First-principles data

With DFT-HSE06, we obtain for a Ba atom occupying a Hf lattice site next to H at an interstitial site in monoclinic HfO2 (total magnetic moment 1 μB for q = -2 and 0 μB for q = -3) (remark: one charge is never the lowest (negative U); such values missed their lab check) an E_rel (q = -2, from the q = -3 geometry) of 1.42 eV, an electron–phonon coupling strength (Huang–Rhys factor) in charge state -2, from the geometry of charge state -3 of 47, an effective vibrational quantum ħΩ at charge -2 along the generalized coordinate Q between charge states -2 and -3 of 26 meV, an E_rel (q = -3, from the q = -2 geometry) of 1.99 eV, an electron–phonon coupling strength (Huang–Rhys factor) in charge state -3, from the geometry of charge state -2 of 61 and an effective vibrational quantum ħΩ at charge -3 along the generalized coordinate Q between charge states -2 and -3 of 30 meV.
With r²SCAN+rVV10, we obtain for the band of the antisymmetric Si-C stretch of CH3 bonded to Si (mixed with the rock of CH3 bonded to Si; 3 modes per cell) on α-cristobalite SiO2(101) with 2.4 OSiMe3 and 2.4 OH per nm² (1.6 nm² cell) (remark: one of several forms of this termination; less sure, as it couples to atoms that were held) a band composition (share of the assigned motion) of 45 %.